At the r2SCAN ΔSCF on r2SCAN+rVV10 geometries level, an N atom (in C9H24N3Zr; bonded to 2 C and Zr, and to Zr of the surface; one of 2 alike) of the adsorbed product of the step O-H* + Zr(NEtMe)4 → O-Zr(NEtMe)3* + HNEtMe on OH-terminated m-ZrO2(-111) (4.5 bridging OH nm⁻²) (areal coverage of 0.75 per square nanometer) (remark: not checked against measurements; the product may have lower forms) shows a ΔEB(N 1s) relative to N bound to 2 C and Zr in TEMAZr vapor of -0.20 eV, an initial-state part of the N 1s shift (relative to N bonded to 2 C and Zr in gaseous Zr(NEtMe)4) of 0.81 eV and a final-state (screening) part of the N 1s shift (relative to N bonded to 2 C and Zr in gaseous Zr(NEtMe)4) of -1.01 eV. According to HSE06-D3(BJ)//r2SCAN+rVV10 with a ωB97M-V cluster correction, the etch step (*Si)2Si(OH)2 + H2O(g) + H2O(g) → (*Si)Si(OH)3 + *SiH + H2O(g) (H2O breaking the Si-Si back bond, with a second H2O as the proton's relay; once the site has reacted with 1 H2O) on Si(111) covered by 1 ML H (one per top Si atom) (surface area of 1.15 nm² per cell) (remark: not checked against measurements) has an E_coads of both molecules before reaction (negative if bound) of -0.88 eV. According to DD-PBE0 on HSE06 geometries, the Ga–Zn complex (GaZn–ZnGa) in InGaZnO4 (indium gallium zinc oxide) (P2/m) (Ga and Zn ordered in rows, charge +1, spin 1/2, about C1 symmetry, nucleus: Zn with 4 O at 1.93 to 2.05 Å, part of the defect, 2.49 Å from the atom with the most spin) has an eQV_zz/h (⁶⁷Zn) of 10.3 MHz and a local spin population from Voronoi analysis of 0.009 electrons. According to r2SCAN on r2SCAN+rVV10 geometries, a Cl atom (bonded to 3 Mo of the surface) of the adsorbed product of the step HfCl4 → HfCl3* + Cl* on clean Mo(110) surface (areal coverage of 0.89 per square nanometer) (remark: the product may have lower forms) has a Cl Bader charge (ground state) of -0.65 e, a QTAIM charge of Cl in the presence of the core hole, including the hole's charge of -0.12 e and an adsorbate Bader electron gain in the core-hole state (overstates charge transfer) of 0.54. According to HSE06 on r2SCAN geometries, 4H-SiC (P63mc) doped with aluminum to 1.3×10²¹ cm⁻³ (2.78% of the carbon sites) (dopants: neutral and periodic, site: quasi-cubic, neighbors: 4 Si, lattice: undoped r2SCAN, site symmetry: 3m, SOC: off) (remark: not checked against measurements; another form is close in energy, and other methods may prefer it; one dopant per cell can't show mixed charge states) has a number of free carriers per dopant atom in the host bands of 0.00. According to rev-vdW-DF2//r2SCAN+rVV10, the reaction SiMe3(NMe2) → SiMe3* + NMe2* (opening one of the surface's Si-O bonds; SiMe3(NMe2) = (dimethylamino)trimethylsilane) on a-SiO2 (4.1 Si-CH3/nm²) (A = 1.45 nm² per cell) (remark: r2SCAN+rVV10 missed its lab check on barriers; a higher saddle may lie on the way; an unconfirmed saddle; may include the release of crowding strain; one patch of a glass that a learned potential made; the slab may have a lower form) has an Ea from the adsorbed state of 1.51 eV and an ETS − E(separated reactants) of 0.93 eV. At the r2SCAN with semicore states level, an In atom (bonded to 5 O at 2.07 to 2.29 Å) in a-In-Zn-O (cation ratio In:Zn = 1:1) (no defects, quench #1) (remark: such values missed their lab check, which had only other elements; a learned potential made the glass) shows a quadrupole coupling constant C_Q of ¹¹⁵In of -250 MHz. According to r2SCAN+rVV10, one NO molecule in C96H54 model of a-C:H at 36 at% H (bottleneck of one supercell, 26-atom C ring, centered 1.38 Å from the nearest atom of the pristine host, shortest guest–host distance 1.56 Å for N···H) (remark: the glass is a bond-switching model; the search can miss sites where the gas takes an electron or reacts; the barrier is only a lower bound for its path) has a distance covered in the barrier-crossing hop of 4.2 Å and a max. net displacement of a matrix atom in the diffusion jump of 0.7 Å.